DFT results

CsCaH2F (P4/mmm) was studied in r2SCAN+D3(BJ)-ATM, where its volume equals 18.7 Å³/atom. Within SevenNet-l3i5 (machine-learned potential), Mn5Fe3 (R32) is found to have a volume of 11.0 Å³/atom. Within PBEsol, Ga4Bi2AsSb (P3m1) is found to have a volume of 28.5 Å³/atom. Within r2SCAN, ScLiK₂I₃Br₃ (Cm, no. 8) is found to have a volume of 33.7 Å³/atom. CoHf₂N (Cmcm, no. 63) was studied in r2SCAN, where its volume equals 13.8 Å³/atom. Within r2SCAN, SnAgKF₆ (P312, no. 149) is found to have a volume of 18.1 Å³/atom. Al₂Pt₂LaSc (P3̄m1, no. 164) (at a pressure of 4 GPa) was studied in r2SCAN, where its volume equals 19.5 Å³/atom. Within vdW-DF2, indium monoselenide (C2/m, no. 12) is found to have a volume of 32.5 Å³/atom. Within r2SCAN+D3(BJ), BiRbO₂ (C2/c, no. 15) is found to have a volume of 20.7 Å³/atom. Ti₂GeAsTe₂ (P4̄m2, no. 115) was studied in r2SCAN+D3(BJ), where its volume equals 21.2 Å³/atom. GaAsSiS (P3m1, no. 156) was studied in rev-vdW-DF2, where its volume equals 22.6 Å³/atom. SnIrSe (P2₁/c, no. 14) was studied in PBEsol, where its volume equals 20.0 Å³/atom. Within r2SCAN, magnesium orthovanadate (Cmce, no. 64) (+2.4% strain applied along the [001] axis) is found to have a volume of 11.1 Å³/atom. Within GFN1-xTB (tight binding), Al4NP3 (Amm2) (+0.75% biaxial strain in the (001) plane) is found to have a volume of 19.5 Å³/atom. Mg₅Au (P6̄2m, no. 189) was studied in PBEsol, where its volume equals 19.7 Å³/atom. Within MS1, Cu₂Ir (C2/m, no. 12) is found to have a volume of 12.3 Å³/atom.